Simulation summary

SiGe:P (F-43m, N_P = 8.7×10²⁰ cm⁻³, 3.7% of Ge sites), ordered alloy supercell, periodic charge-neutral doping, pristine r2SCAN lattice constants, SOC not included; r2SCAN (remark: not checked against measurements); number of free electrons donated by each dopant atom: 1
GaN (P63mc) with S on 2.78% of the N sites (1.2×10²¹ cm⁻³), periodic array of neutral dopants, at the undoped r2SCAN lattice, no spin-orbit coupling; r2SCAN (remark: not checked against measurements); number of free electrons donated by each dopant atom: 1
P-4m2 phase of Si3Ge with antimony substituted for 6.25% of its germanium atoms (7.5×10²⁰ dopants per cm³), ordered alloy supercell, periodic charge-neutral doping, pristine r2SCAN lattice constants, SOC not included; r2SCAN (remark: not checked against measurements); number of free electrons donated by each dopant atom: 1
3C-SiC (F-43m) with P on 0.926% of the Si sites (4.5×10²⁰ cm⁻³), periodic array of neutral dopants, at the undoped r2SCAN lattice, no spin-orbit coupling; LAK on r2SCAN geometries (remark: not checked against measurements); number of free electrons donated by each dopant atom: 1
InGaZnO4 (R3m) with Lu on 6.25% of the Zn sites (7.7×10²⁰ cm⁻³), crystal with Ga and Zn in separate layers, periodic array of neutral dopants, at the undoped r2SCAN lattice, no spin-orbit coupling; r2SCAN (remark: not checked against measurements); number of free electrons donated by each dopant atom: 1
O-site-doped ZnO (P63mc, [F]/([F]+[O]) = 6.25%, N_F = 2.6×10²¹ cm⁻³), neutral dopants in a periodic supercell, undoped r2SCAN lattice parameters, without SOC; TASK on r2SCAN geometries (remark: not checked against measurements); number of free electrons donated by each dopant atom: 1
antimony-doped SnO2 (space group P42/mnm) with 6.25% of the tin substituted (1.7×10²¹ dopant atoms/cm³), neutral dopants in a periodic supercell, undoped r2SCAN lattice parameters, without SOC; TASK on r2SCAN geometries (remark: not checked against measurements); number of free electrons donated by each dopant atom: 1
InGaZnO4 (R3m) with W on 25% of the In sites (3.1×10²¹ cm⁻³), crystal with Ga and Zn in separate layers, periodic array of neutral dopants, at the undoped r2SCAN lattice, no spin-orbit coupling; r2SCAN (remark: not checked against measurements; one dopant per cell can't show mixed charge states; dopant states pin the Fermi level, so the carrier count is an estimate); number of free electrons donated by each dopant atom: 0.21
heavily chlorine-doped SnO2 (P42/mnm) with 1.56% oxygen-site substitution (8.6×10²⁰ cm⁻³), neutral dopant superlattice, r2SCAN cell parameters of the undoped host, mm2 (C2v) symmetry at the dopant, SOC excluded; LAK on r2SCAN geometries (remark: not checked against measurements; another form is close in energy, and other methods may prefer it); number of free electrons donated by each dopant atom: 1
Zn-site-doped ZnO (P63mc, [Zr]/([Zr]+[Zn]) = 6.25%, N_Zr = 2.6×10²¹ cm⁻³), neutral dopants in a periodic supercell, undoped r2SCAN lattice parameters, without SOC; r2SCAN (remark: not checked against measurements); number of free electrons donated by each dopant atom: 2
2H-phase MoSe2 (P63/mmc) with 1.56% Br-for-Se substitution (dopant concentration 5.0×10²⁰ cm⁻³), neutral dopants periodically arranged in the layered bulk, cell fixed to the undoped r2SCAN+rVV10 one, spin-orbit interaction omitted; LAK on r2SCAN+rVV10 geometries (remark: not checked against measurements; one dopant per cell can't show mixed charge states); number of free electrons donated by each dopant atom: 1
Si-substituted β-Ga2O3 (C2/m, Si on Ga sites, Si/(Si+Ga) = 4.17 at.%, 1.6×10²¹ cm⁻³), charge-neutral periodic doping, site bonded to 4 oxygen atoms, cell fixed to the undoped r2SCAN lattice, dopant site symmetry m, no spin-orbit interaction; r2SCAN (remark: not checked against measurements); number of free electrons donated by each dopant atom: 1